tantalum cobalt nickel silicide TaCo2NiSi5 (space group P3m1), (11-20) facet, 5.7 Å film | r2SCAN meta-GGA (remark: doubtful: it includes the strain energy of another functional's geometry) | E_surf: 2.06 J/m^2
ordered Sr0.375Ca0.625 (space group Cmmm), sodium on the calcium site (NaCa) (site 2 of 3), 1 in 20 | r2SCAN meta-GGA | substitutional energy: 0.20 eV